{"compound": "La2OTe2", "space_group": "No. 72", "method": "r2SCAN", "bulk modulus B0 [GPa]": 60}
{"compound": "YCu4Al8", "space_group": "No. 139", "method": "r2SCAN", "theoretical density [g/cm³]": 4.77, "decomposition energy ΔEd (compound minus competing phases) [meV per atom]": -6, "atomisation energy per atom [eV per atom]": 4.07, "total DOS at the Fermi energy [per eV per atom]": 0.25}
{"compound": "V2GeSiAs2", "space_group": "No. 115", "method": "revTPSS", "theoretical density [g/cm³]": 6.75, "total DOS at the Fermi energy [per eV per atom]": 0.22}
{"compound": "Ca4Ta2O9", "space_group": "No. 165", "method": "r2SCAN", "theoretical density [g/cm³]": 5.48, "decomposition energy ΔEd (compound minus competing phases) [meV per atom]": 16, "atomisation energy per atom [eV per atom]": 6.65}
{"compound": "Hg8Cd7PdO16", "space_group": "No. 14", "method": "HSE06", "volume [Å^3/atom]": 16.5}
{"compound": "BN", "space_group": "P-3c1", "method": "r2SCAN+D4", "theoretical density [g/cm³]": 2.28, "decomposition energy ΔEd (compound minus competing phases) [meV per atom]": -1224, "experimental value": "BN (zincblende, F-43m): density = 3.45 g/cm³ (experimental, not X-ray)"}
{"compound": "(130) CaSc4O6 surface", "space_group": "No. 63", "method": "RPBE", "DFT-RPBE adsorption energy E_ads of H [eV]": -0.71, "adsorption energy of NH2 calculated with the RPBE functional [eV]": -1.38, "RPBE ΔΔE_ads (H − NH2) [eV]": 0.68}
{"compound": "AlSi2As", "space_group": "No. 122", "method": "r2SCAN", "G-modulus [GPa]": 48, "tensile modulus [GPa]": 120}
{"compound": "CaBiAlTiO6", "space_group": "No. 146", "method": "HSE06", "calculated direct gap Eg^dir [eV]": 4.68, "calculated Eg^SOC [eV]": 4.05}
{"compound": "barium pyroborate", "space_group": "No. 60", "method": "r2SCAN", "magnetic moment [μB/atom]": 0.00}
{"compound": "Hf6Pb3C4", "space_group": "No. 187", "method": "r2SCAN", "enthalpy of formation [eV per atom]": -0.78}
{"compound": "(11-20) Ga2GeSiSe2 surface", "space_group": "No. 160", "method": "r2SCAN+rVV10", "γ_surf [J/m^2]": 0.98}